DFT results

- cubic gallium monoarsenide, platinum at an interstitial site, charge +1, spin 1/2, about C1 symmetry, nucleus: As with 4 Ga at 2.45 to 2.46 Å, 3.77 Å from the atom with the most spin: r2SCAN on HSE06 geometries (remark: rough, as it's sensitive to the k-mesh) ⁷⁵As NQCC 8.42 MHz
- wurtzite gallium mononitride in No. 186, arsenic substituting for nitrogen adjacent to magnesium substituting for gallium, charge 0, spin 1/2, about C3v symmetry, nucleus: As with 3 Ga at 2.28 to 2.29 Å and 1 Mg at 2.52 Å, part of the defect and with the most spin: PBEsol on HSE06 geometries ⁷⁵As NQCC 170 MHz, spin density integrated over the atom's Voronoi cell 0.426 electrons